Simulation summary

ordered PtSe<sub>1.5</sub>Te<sub>0.5</sub> [P2<sub>1</sub>/m, no. 11] by N12-SX → calculated band gap 0.00 eV
Cl4 F1 H3 K2 V2 [Fmmm, no. 69] by N12 → net spin moment 0.33 Bohr magnetons per atom
blue gold (AuIn<sub>2</sub>), W<sub>Au</sub> defect, 1 in 8 by HISS → density of electronic states g(E) within roughly 0.4 eV on either side of the Fermi level 0.302 states/eV per atom
V2W2S7Se [#8], neutral tungsten vacancy (Vac_W) (next to 5 S and 1 Se), supercell of 24 atoms by HSE12s → total spin moment per cell 4.426 Bohr magnetons, maximum local spin moment 1.203 Bohr magnetons